At the DFT (r2SCAN) level, a (100)-oriented AlZnZr2 surface in I4/mmm, No. 139 (film thickness 10.7 Å) shows a work function of 3.84 eV.
At the DFT-PBEsol level, a (11-20)-oriented Cu2AgSr surface in R3m, No. 160 (film thickness 6.4 Å) shows a work function of 3.64 eV.
According to WC, the (010) surface of SrZnSn2 in P21/m (9.0 Å film) has a work function of 3.59 eV.
According to MGGAC, a (100)-oriented Zn2AgMg surface in I-4m2, No. 119 (film thickness 8.2 Å) has a work function of 4.02 eV.
At the DFT-PBEsol level, a (110)-oriented Ni3PdFe2Mn2 surface in P4/mmm, No. 123 (film thickness 5.6 Å) shows a work function of 4.61 eV.
At the r2SCAN-L level, a (10-10)-oriented Ir5Cr surface in P-62m, No. 189 (film thickness 16.2 Å) shows a work function of 4.99 eV.
At the DFT-PBEsol level, the (10-10) surface of Mg3Ru2PtSn3 in P-62m (12.9 Å film) shows a work function of 4.07 eV.
According to DFT (r2SCAN), a (110)-oriented PdRu4Si5 surface in P4/mmm, No. 123 (film thickness 8.2 Å) has a work function of 4.93 eV.
According to DFT-PBEsol, the (110) surface of NbWMo2 in F-43m (6.7 Å film) has a work function of 4.77 eV.
At the rev-vdW-DF2 level, a 2D slab of VInCGe in R3m, No. 160 (3 monolayers) (remark: doubtful) shows a work function of 4.11 eV.
According to DFT (r2SCAN), the (11-20) surface of BaIrNiCu in R3m (8.4 Å film) has a work function of 3.37 eV.
According to MS-B86bl, the (11-20) surface of ZrTiAs2 in R3m (3.7 Å film) has a work function of 4.18 eV.